- 2H-AlN, tantalum atom occupying an aluminum lattice site (TaAl), charge -1, spin 3/2, about Cs symmetry, nucleus: Al with 4 N at 1.86 to 1.95 Å, 2.93 Å from the atom with the most spin, mean of 2 alike: r2SCAN on HSE06 geometries (remark: sensitive to the k-mesh; the isotropic part lacks core polarization) isotropic ²⁷Al hyperfine coupling a 2.85 MHz, axial ²⁷Al hyperfine coupling b (A∥ = a + 2b) 2.56 MHz
- alpha-Al2O3 [R-3c, #167], chromium atom occupying an aluminum lattice site (CrAl), charge +1, spin 1, about C1 symmetry, nucleus: Al with 6 O at 1.85 to 1.96 Å, 3.26 Å from the atom with the most spin, mean of 2 alike: DD-PBE0 on HSE06 geometries (remark: the isotropic part lacks core polarization) isotropic ²⁷Al hyperfine coupling a 3.79 MHz, axial ²⁷Al hyperfine coupling b (A∥ = a + 2b) 0.80 MHz